DFT (PBEsol) predicts that the Se_B defect in alpha-molybdenum diboride in P6/mmm (12.5% Se) has a near-Fermi-level density of states (DOS, window half-width ≈ 0.4 eV) of 0.320 states/eV per atom. HSE06 hybrid DFT predicts that W substituting for Ag (site 1 of 2) in 4H-Ag in P63/mmc (1 in 36) (remark: doubtful) has a near-Fermi-level density of states (DOS, window half-width ≈ 0.4 eV) of 0.289 states/eV per atom.